rev-vdW-DF2 predicts that Ga3 Hf2 Zr1 in Cmmm (remark: doubtful: it includes the strain energy of another functional's geometry) has an enthalpy of formation of -0.50 eV per atom.
AM05 gives Pt2 Ti1 in Cmcm (remark: doubtful: it includes the strain energy of another functional's geometry) an enthalpy of formation of -0.87 eV per atom.
GGA-PBEsol gives Bi2 Mg1 O4 in C2/m an enthalpy of formation of -1.64 eV per atom.
r²SCAN gives B1 Ca3 N3 in P4/mmm an enthalpy of formation of -1.27 eV per atom.
PET-OMAD-S (machine-learned potential) gives Mg6 S2 Se5 Zn1 in R3m an enthalpy of formation of -1.18 eV per atom.
LDA gives Ag2 Al1 B1 Se1 Te3 in P1 (remark: doubtful: it includes the strain energy of another functional's geometry) an enthalpy of formation of -0.09 eV per atom.
r²SCAN gives Al3 Ge4 La4 Pt1 in C2 an enthalpy of formation of -0.90 eV per atom.
r²SCAN gives AlP3 in R-3m an enthalpy of formation of -0.24 eV per atom.
MS1 predicts that Ba1 Mg2 Sb4 Sr3 in Cm has an enthalpy of formation of -0.96 eV per atom.
SevenNet-0 (machine-learned potential) gives Hf1 Sn1 Te4 in P3m1 (remark: doubtful: it includes the strain energy of another functional's geometry) an enthalpy of formation of -0.49 eV per atom.
GGA-PBEsol predicts that Ba1 Mg2 O3 in Immm has an enthalpy of formation of -2.72 eV per atom.
optPBE-vdW predicts that Ca1 O4 Ra3 in Cmmm has an enthalpy of formation of -2.62 eV per atom.
GGA-PBEsol gives BaCoO2 in Cmcm an enthalpy of formation of -1.76 eV per atom.
GGA-PBEsol predicts that NbSiSb in P4/nmm has an enthalpy of formation of -0.52 eV per atom.
GGA-PBEsol gives Al4AsBi3 in R3m an enthalpy of formation of 0.02 eV per atom.
GGA-PBEsol predicts that Zr3TiFe2Al6 in R3m has an enthalpy of formation of -0.44 eV per atom.
HSE gives CsK3Pb4O6 in R3 an enthalpy of formation of -1.21 eV per atom.
PBEsol+D3(BJ) predicts that Cd1 Mg1 O4 Zn2 in I-4m2 (remark: doubtful: it includes the strain energy of another functional's geometry) has an enthalpy of formation of -1.62 eV per atom.
r²SCAN predicts that ordered Sn0.25Si0.75 in Imm2 has an enthalpy of formation of 0.15 eV per atom.
GGA-PBEsol gives Mg1 Rh1 Si1 in P-62m an enthalpy of formation of -0.59 eV per atom.
SCAN gives Ba1 Li2 Sb2 Sr1 in P-3m1 (remark: doubtful: it includes the strain energy of another functional's geometry) an enthalpy of formation of -1.06 eV per atom.
TPSS gives Ti4SnC2Se in P-6m2 an enthalpy of formation of -1.01 eV per atom.
r2SCAN+D3(BJ)-ATM predicts that O2 S1 Sb2 in Pnnm has an enthalpy of formation of -0.98 eV per atom.
GGA-PBEsol gives Cu1 La1 Ni1 Zn1 in R3m an enthalpy of formation of -0.28 eV per atom.